Calculated properties

Formula & System & Functional & Remark & ¹⁷O QCC (C_Q) [MHz] & Asymmetry parameter of the nuclear quadrupole interaction \\
\hline
glassy InGaZnO4 & O atom (bonded to 3 In and 1 Ga; 3.58 Å from the defect) at an O vacancy holding one H (charge -1; as H on metal; the missing O was bonded to 3 In and 1 Ga; nearest metals In at 2.1 Å, In at 2.3 Å, Ga at 2.4 Å, In at 2.6 Å and Ga at 3.7 Å) & r2SCAN & such values missed their lab check; a learned potential made the glass; metals trap two of the electrons, and in HSE06 such forms are almost never as stable as charge +1 & -1.98 & 0.65 \\